{"compound": "wurtzite gallium nitride", "space_group": "P6_3mc", "system": "complex of a Li-on-Ga substitution and a Fe-on-Ga substitution (LiGa–FeGa), charge -1, spin 3, about Cs symmetry, nucleus: Ga with 4 N at 1.90 to 1.98 Å, 3.15 Å from the atom with the most spin, mean of 2 alike", "method": "PBEsol on HSE06 geometries", "remark": "a state with opposed spins is lower; not HSE06's ground state; not a gapped ground state in this method", "e²qQ/h for ⁶⁹Ga [MHz]": -13.1, "Voronoi spin population of the atom [electrons]": 0.025}
{"compound": "monoclinic gallium oxide", "system": "complex of a Li-on-Ga substitution and a Cl-on-O substitution (LiGa–ClO), charge 0, spin 1/2, on the Ga site with 4 O at a mean 1.84 Å and the O site with 3 Ga at a mean 1.91 Å, about C1 symmetry, nucleus: Ga with 4 O at 1.82 to 1.89 Å, 1.89 Å from the atom with the most spin", "method": "HSE06", "e²qQ/h for ⁶⁹Ga [MHz]": -24.4, "nuclear quadrupole coupling asymmetry η": 0.79, "Voronoi spin population of the atom [electrons]": -0.006, "s-orbital spin population in the atom's PAW sphere [electrons]": -0.005, "p-orbital spin population in the atom's PAW sphere [electrons]": -0.009, "d contribution to the site's PAW-sphere spin magnetisation [electrons]": 0.005}
{"compound": "wurtzite aluminum nitride", "system": "complex of a Ge-on-Al substitution and a Ga-on-Al substitution (GeAl–GaAl), charge 0, spin 1/2, about Cs symmetry, nucleus: Ga with 4 N at 1.93 to 1.98 Å, part of the defect, 3.21 Å from the atom with the most spin", "method": "DD-PBE0 on HSE06 geometries", "remark": "this charge is never the stable one", "e²qQ/h for ⁶⁹Ga [MHz]": 10.0, "Voronoi spin population of the atom [electrons]": 0.001}
{"compound": "rutile tin dioxide", "system": "complex of a Ta-on-Sn substitution and a Ga-on-Sn substitution (TaSn–GaSn), charge +1, spin 1/2, about Cs symmetry, nucleus: Ga with 5 O at 1.94 to 2.16 Å, part of the defect, 2.16 Å from the atom with the most spin", "method": "PBEsol on HSE06 geometries", "e²qQ/h for ⁶⁹Ga [MHz]": 19.7, "Voronoi spin population of the atom [electrons]": -0.006}
{"compound": "InGaZnO4", "space_group": "P2/m", "system": "interstitial N, Ga and Zn ordered in rows, charge 0, spin 1/2, about Cs symmetry, nucleus: Ga with 1 N at 1.91 Å and 4 O at 1.93 to 1.94 Å, 1.91 Å from the atom with the most spin", "method": "DD-PBE0 on HSE06 geometries", "e²qQ/h for ⁶⁹Ga [MHz]": -35.0, "Voronoi spin population of the atom [electrons]": 0.001}